| Compound | Symmetry | Method | Mean first-shell distance at the Zn site [Å] |
|---|---|---|---|
| O₃SiZn | Cm, monoclinic | DFT (PBEsol) | 2.100 |